{"formula": "(1 1 0) AlIrMgS₄ surface", "sg": "Imma", "xc": "r²SCAN", "remark": "may be polar", "surface energy [J m-2]": 0.8}
{"formula": "(202̄5) GeLa₄O₁₄Sn₃ surface", "sg": "R3̄m", "xc": "r²SCAN", "remark": "may be polar", "surface energy [J m-2]": 1.4}
{"formula": "Au₄Bi₇O₁₈Y", "sg": "P1", "xc": "r²SCAN", "G [GPa]": 36, "E [GPa]": 91}
{"formula": "I₂MgN₂Zn₃", "sg": "Pbca", "case": "temperature: 300", "xc": "Boltzmann equation in PET-MAD, on a structure that the potential relaxed and DFT didn't", "relative coherence contribution to the lattice thermal conductivity at room temperature (BTE, machine-learned potential) [%]": 47.45, "proportion of heat-carrying phonon scattering due to 4-phonon interactions at room temperature (Peierls-Boltzmann equation, machine-learning force field) [%]": 13.2, "Λ50 at room temperature (phonon BTE, MLIP) [nm]": 2.4, "κL along a at room temperature (MLIP, BTE) [W/m·K]": 0.83, "κL along b at room temperature (BTE, MLIP) [W/m·K]": 0.74, "κL,c(300 K) from MLIP + phonon BTE [W/m·K]": 0.75}